DFT results

We ran HSE06 on RhLaO3 (Cmcm) and found that its net moment is 0.00 μB per atom.

When Mn2B (P-3m1) is calculated with r2SCAN, the net moment is 0.00 μB per atom.

When Ta5As4 (I4/m) is calculated with r2SCAN, the net moment is 0.00 μB per atom.

When Ta13S2 (I4/mmm) is calculated with r2SCAN, the net moment is 0.00 μB per atom.

When GaIn3N4 (Pmc21) is calculated with r2SCAN, the net moment is 0.00 μB per atom.

We ran r2SCAN on GaCo2Pr (Pmma) (remark: 4f moments left out; the magnetic order is undecided) and found that its net moment is 0.90 μB per atom.

We ran r²SCAN+rVV10 on CdAlSiP3 (P21) and found that its net moment is 0.00 μB per atom.

We ran HSE06 on ZrTlKF8 (C2/c) and found that its net moment is 0.00 μB per atom.

When ZnCaSi (P63/mmc) is calculated with r2SCAN, the net moment is 0.00 μB per atom.

We ran HSE06+D3 on chalcopyrite BeSiN2 (I-42d) and found that its net moment is 0.00 μB per atom.

We ran r²SCAN+rVV10 on PdSb18Te9 (P2/m) and found that its net moment is 0.00 μB per atom.

We ran r2SCAN on HfCrLiS4 (Imma) and found that its net moment is 0.00 μB per atom.

When Sn2CuIr (P-3m1) is calculated with r²SCAN+rVV10, the net moment is 0.00 μB per atom.

When Cd3Ag21Si7BO32 (R3) is calculated with r2SCAN (remark: the magnetic order is undecided), the net moment is 0.08 μB per atom.

We ran r2SCAN on FeCo6Ge3 (P21/m) and found that its net moment is 1.16 μB per atom.

We ran r²SCAN+rVV10 on Th5La2Na2 (P-3m1) and found that its net moment is 0.00 μB per atom.

When Re2MgN4 (P2) is calculated with r2SCAN, the net moment is 0.00 μB per atom.

When GaCo3Y2 (P63/mmc) is calculated with r2SCAN, the net moment is 0.66 μB per atom.

When Ta2Zr6Sc2RbO2N9 (P-3m1) is calculated with r2SCAN, the net moment is 0.00 μB per atom.

When GaCdYGe (P-3m1) is calculated with r2SCAN, the net moment is 0.00 μB per atom.

When Tb2Se3 (Fddd) is calculated with r2SCAN (remark: 4f moments left out), the net moment is 0.00 μB per atom.

When Bi4GaTa13Cs (P2/m) is calculated with r2SCAN, the net moment is 0.00 μB per atom.

When UO5Se (P21/m) is calculated with r²SCAN+D4, the net moment is 0.00 μB per atom.

When Zr21Y16N40 (R-3m) is calculated with PBEsol, the net moment is 0.00 μB per atom.

We ran r2SCAN on Al2MgGeP4 (Pc) and found that its net moment is 0.00 μB per atom.

When chalcopyrite CuBS2 is calculated with B3LYP, the net moment is 0.00 μB per atom.

When Mg2Ge3O8 (R-3m) is calculated with HSE06, the net moment is 0.00 μB per atom.

We ran r2SCAN on AlYTe (P-3m1) and found that its net moment is 0.00 μB per atom.

We ran PBEsol on In2Zr5B8 (P-6m2) and found that its net moment is 0.00 μB per atom.

We ran r²SCAN+rVV10 on Cd4Te2SeS (I-42m) and found that its net moment is 0.00 μB per atom.

We ran HSE06 on BeZn3S4 (R3m) and found that its net moment is 0.00 μB per atom.

We ran r²SCAN+rVV10 on CdScSbTe (P4/mmm) and found that its net moment is 0.00 μB per atom.